DFT results

Task: estimate the PBEsol result for MoRu3 (space group P63/mmc).
Answer: resistivity ρ at 300 K 18.9 μΩ·cm

Q: What does r²SCAN give for PdAg2Mg6 (space group P-3m1)?
A: The resistivity ρ at 300 K is 5.3 μΩ·cm.